DFT results

AlAs (space group P4_2/mnm) | PBEsol | lowest zone-centre optic mode frequency (negative when imaginary) 26.16 cm^-1
PdLa2Mg2 (space group I4/mmm) | HSEsol (remark: without LO-TO splitting) | highest-frequency Γ mode without LO–TO splitting 223 cm^-1
CaO2 (space group Cmcm), +1.5% equibiaxial strain in (001) | AM05 | atomic volume 14.5 Å³/atom
Lu2SrS2H4 (space group I4/mmm), +1% strain along the [100] axis, no transverse cell relaxation | r2SCAN0 | theoretical band gap 2.13 eV
Al3TaTi2 (space group Cmmm) | PBEsol | atomic volume 15.9 Å³/atom
CdZn3Mg2Se4Te2 (space group P1) | GW (G₀W₀@PBEsol) | theoretical band gap 2.36 eV
InGaS2 (space group Pmn21) | PBEsol | atomic volume 21.2 Å³/atom
AlTaO4 (space group F-43m) | r2SCAN | theoretical smallest valence-to-conduction band gap at the same k-point 5.516 eV
CaLiAs (space group P-6m2) | PBEsol (remark: without LO-TO splitting) | highest-frequency Γ mode without LO–TO splitting 458 cm^-1
Sn4NiPd (space group P4/mmm), 4 GPa | LDA | atomic volume 19.9 Å³/atom
InLiTe2 (space group P-3m1), uniaxial strain ε = +1.5% along [11-20] | r2SCAN | lowest zone-centre optic mode frequency (negative when imaginary) 81.85 cm^-1
ZnLiRbSe2 (space group I-4m2) | PBEsol | isotropic shear modulus μ (Hill approximation) 18.14 GPa | Young's modulus (Voigt–Reuss–Hill average) 45.02 GPa | C11 69.61 GPa | C12 9.76 GPa | C13 15.40 GPa